DFT results

a-InZnO (In:Zn = 1:5), Zn atom (bonded to 4 O; 3.73 Å from the defect) at an O vacancy holding one H (charge -1; as H on metal; the missing O was bonded to 1 In and 3 Zn; nearest metals Zn at 1.8 Å, Zn at 2.0 Å, Zn at 2.2 Å, In at 2.7 Å and Zn at 3.0 Å) / r2SCAN (remark: such values missed their lab check; a learned potential made the glass; it may ionize in a larger cell; metals trap two of the electrons, and in HSE06 such forms are almost never as stable as charge +1; includes a lasting rearrangement of the glass) / electric quadrupole interaction constant C_Q(⁶⁷Zn): -24.0 MHz / EFG asymmetry parameter η: 0.19
a-GaZnO (Ga:Zn = 2:1), Zn atom (bonded to 4 O at 1.84 to 2.09 Å), sample 6, generated by quenching, no defect introduced / HSE06 on r²SCAN geometries (remark: such values missed their lab check; a learned potential made the glass; the sign means little, as η is near 1) / electric quadrupole interaction constant C_Q(⁶⁷Zn): 29.2 MHz
amorphous Ga-Zn oxide (Ga:Zn = 1:2), Zn atom (bonded to 4 O; 3.48 Å from the defect) at an O vacancy (charge +2; the missing O was bonded to 2 Ga and 2 Zn; nearest metals Zn at 2.1 Å, Ga at 2.2 Å, Ga at 2.5 Å, Zn at 2.6 Å and Zn at 3.1 Å) / r2SCAN (remark: such values missed their lab check; a learned potential made the glass; includes a lasting rearrangement of the glass) / electric quadrupole interaction constant C_Q(⁶⁷Zn): 32.1 MHz / EFG asymmetry parameter η: 0.41
amorphous mixed oxide of indium, gallium and zinc in the atomic proportions 1:1:2, Zn atom (bonded to 4 O at 1.89 to 2.09 Å), sample 7, generated by quenching, no defect introduced / r2SCAN (remark: such values missed their lab check; a learned potential made the glass) / electric quadrupole interaction constant C_Q(⁶⁷Zn): 30.3 MHz / EFG asymmetry parameter η: 0.22
a-GaZnO (Ga:Zn = 1:1), Zn atom (bonded to 5 O; 3.73 Å from the defect) at an O vacancy holding two H (charge 0; as two H on metals; the missing O was bonded to 2 Ga and 1 Zn; nearest metals Ga at 1.8 Å, Zn at 2.0 Å, Zn at 3.0 Å, Zn at 3.1 Å and Ga at 3.2 Å) / LAK on r²SCAN geometries (remark: such values missed their lab check; a learned potential made the glass; includes a lasting rearrangement of the glass; the sign means little, as η is near 1) / electric quadrupole interaction constant C_Q(⁶⁷Zn): 16.6 MHz
a-GaZnO (Ga:Zn = 1:5), Zn atom (bonded to 4 O; 3.96 Å from the defect) at an O vacancy holding one H (charge -1; as H on metal; the missing O was bonded to 2 Ga and 1 Zn; nearest metals Ga at 1.4 Å, Ga at 1.6 Å, Zn at 1.7 Å, Zn at 3.2 Å and Zn at 3.3 Å) / r2SCAN (remark: such values missed their lab check; a learned potential made the glass; it may ionize in a larger cell; metals trap two of the electrons, and in HSE06 such forms are almost never as stable as charge +1; the sign means little, as η is near 1) / electric quadrupole interaction constant C_Q(⁶⁷Zn): -22.4 MHz / EFG asymmetry parameter η: 0.95
amorphous mixed oxide of indium, gallium and zinc in the atomic proportions 2:1:3, Zn atom (bonded to 4 O; 3.64 Å from the defect) at an O vacancy holding one H (charge -1; as H on metal; the missing O was bonded to 2 In and 2 Zn; nearest metals Zn at 1.7 Å, In at 1.8 Å, Zn at 2.0 Å, In at 2.4 Å and In at 3.5 Å) / r2SCAN (remark: such values missed their lab check; a learned potential made the glass; it may ionize in a larger cell; metals trap two of the electrons, and in HSE06 such forms are almost never as stable as charge +1) / electric quadrupole interaction constant C_Q(⁶⁷Zn): 15.0 MHz / EFG asymmetry parameter η: 0.44
amorphous InGaZnO4 of low density (5.53 g/cm³), Zn atom (bonded to 4 O; to 5 O without the defect; 3.13 Å from the defect) at an O vacancy holding one H (charge -1; as H on metal; the missing O was bonded to 3 In and 1 Zn; nearest metals Zn at 2.1 Å, In at 2.3 Å, In at 2.5 Å, In at 2.5 Å and In at 2.8 Å) / r2SCAN (remark: such values missed their lab check; a learned potential made the glass; it may ionize in a larger cell; metals trap two of the electrons, and in HSE06 such forms are almost never as stable as charge +1) / electric quadrupole interaction constant C_Q(⁶⁷Zn): -16.4 MHz / EFG asymmetry parameter η: 0.53